Computed values

Crystal & Symmetry & Case & Theory & Remark & Result \\
\hline
α-cristobalite SiO2(101) with 4.9 single silanols per nm² & - & band of the Si-O stretch of OH bonded to Si (mixed with the motion of the slab's own bonds; bend of OH bonded to Si; the higher in wavenumber of 2 such; 2 modes per cell) at the reacting site after the step O-MoCl4* + N2H4 → O-MoCl3(NHNH2)* + HCl (earlier: MoCl5 binds at O-H and loses Cl as HCl), 1.6 nm² cell & r²SCAN+rVV10 & the product may have lower forms & average length of the stretching bonds 1.615 Å; interatomic force constant along the bond axis, from the Cartesian Hessian 28.3 eV/Å²; contribution of the assigned motion to the band 46 % \\
O vacancy with added NH near the interface of amorphous SiO2 on amorphous InGaZnO4 & - & 0.3 Å into the a-SiO2 from interface 1 & TASK & one site in one model; a metastable level in HSE06; the passivant doesn't stay bonded at the defect; includes a wider rearrangement of the stack; the same calculation in HSE06 missed its lab check & (+2/+1) charge transition level above the a-InGaZnO4 VBM 0.32 eV \\
amorphous In-Ga-Zn oxide (In:Ga:Zn = 3:2:1) & - & O atom (neighbours Ga at 1.86 Å (which has 5 O), In at 2.10 Å (6 O), In at 2.12 Å (6 O)), defect-free, quenched sample 7, 1 eV broadening, energy scale calibrated to ZnO's measured peak & r²SCAN with half a core hole & such values missed their lab check; a learned potential made the glass & E_onset (O K-edge, σ = 0.25 Mb) 531.90 eV; center of mass of the O K-edge XAS spectrum between 528 and 548 eV 538.85 eV; O K-edge XAS peak position (1st of 3 peaks) 533.2 eV; O K-edge absorption peak energy (2nd of 3 peaks) 535.3 eV; O K-edge absorption peak energy (3rd of 3 peaks) 540.0 eV \\
α-Al2O3 & R-3c & interstitial Ta, charge 0, spin 1/2, about C1 symmetry, nucleus: Al with 5 O at 1.79 to 2.05 Å, 2.31 Å from the atom with the most spin & r²SCAN on HSE06 geometries & the isotropic part lacks core polarization & a_iso(²⁷Al) -34.8 MHz; ²⁷Al dipolar hyperfine coupling b (A_∥ = a_iso + 2b) 0.65 MHz \\
Sn4 adsorbed on single-layer 1T-HfS2 & - & lowest-energy geometry found, no chemical reaction with the support & GGA-PBEsol & the same calculation in r2SCAN+rVV10 missed its lab check & average adatom–adatom binding energy per atom of the cluster, isolated-adatom reference (positive = attractive) 0.23 eV; detachment energy of one atom to an isolated adatom 0.85 eV; fragmentation energy, N → 2 + 2 atoms, both fragments adsorbed 1.38 eV \\
chlorinated m-HfO2(-111) with 9.2 Cl/nm² & - & reaction Hf* + 4 Cl* + 4 H2O(g) → Hf vacancy + Hf(OH)4(g) + 4 HCl(g) at a top Hf atom (originally bonded to 4 O and 3 Cl), surface area of 1.31 nm² per cell & r²SCAN+rVV10 & this method missed its lab check on which materials etch; includes the strain of a crowded layer; may include a rearrangement of the surface & net reaction energy per atom removed 3.01 eV \\
diamond-cubic Ge & Fd-3m & In on Ge's site next to S on Ge's site, at the measured lattice, charge 0, spin 1/2, about C3v symmetry, nucleus: S with 3 Ge at 2.47 to 2.48 Å and 1 In at 2.65 Å, part of the defect, 2.47 Å from the atom with the most spin & DD-PBE0 on HSE06 geometries & the cell is far too small for this state; sensitive to the k-mesh & ³³S NQCC 11.7 MHz; net unpaired spin inside the atomic Voronoi polyhedron 0.050 electrons \\
pair of In2S3 monolayers isostructural with α-In2Se3 and stacked as AbBcA (lower, fourfold side down) and BaCcB (upper, fourfold side up) & - & under 8 GPa of vertical compressive stress, atomic planes lettered upward, capitals mark anions & LDA & not checked against measurements; a layer's own planes slip at some shifts, so it may keep its form only by symmetry & E_v vs. top-surface vacuum level -4.881 eV; CBM energy referenced to the top-surface vacuum level -4.510 eV \\
amorphous Ga-Zn-O with Ga:Zn = 1:2 & - & O atom (of a hydroxyl; neighbours Ga at 1.94 Å (which has 4 O), Zn at 2.04 Å (4 O), Zn at 2.18 Å (2 O); H at 1.005 Å; 1.01 Å from the defect) at interstitial H (charge -1; as a hydroxyl; nearest metals Ga at 2.5 Å, Zn at 2.6 Å, Zn at 2.7 Å, Zn at 2.8 Å and Ga at 2.8 Å) & HSE06 ΔSCF on r²SCAN geometries & a learned potential made the glass; metals trap two of the electrons, and in HSE06 such forms are almost never as stable as charge +1; without the cell's charged background, about 0.2 eV higher per unit of positive charge & E_B(O 1s) − ⟨E_B(O 1s, defect-free film)⟩ 1.51 eV \\
oxidative addition reaction RhCl3 + SiHCl3 → RhH(SiCl3)Cl3 in the gas phase & - & - & PW6B95-D3(BJ)//ωB97X-D3(BJ) & the same calculation in ωB97M-V missed its lab check on transition metals' reaction enthalpies; a ground state's spin is unsure; a species has a lower, rearranged form; the bond is only partly broken in the product & enthalpy of reaction at 298 K -56.6 kJ/mol \\
bare AlN(10-10) surface & - & F atom (in F4Mo; bonded to Mo, and to Al of the surface; F-Mo 2.17 Å, F-surface Al 1.79 Å; one of 2 alike) of reacted MoF6 (split into F4Mo (on Al and N) and 2 × F (on Al)), coverage 1.08 × 10¹⁴ cm⁻² & r²SCAN ΔSCF on r²SCAN+rVV10 geometries & not checked against measurements; other products may be lower & ΔBE_initial(F 1s) vs. F bonded to Mo in MoF6(g) -1.43 eV \\
extra Sb atom in hydrogenated amorphous silicon carbide (SiC:H) with 42% H & - & charge state -1, E_F at midgap, averaged over the lowest-energy site of each cell & r²SCAN & not checked against measurements; the glass is a bond-switching model & solution energy referenced to bulk Sb 2.19 eV; solution energy referenced to the isolated Sb atom -0.35 eV \\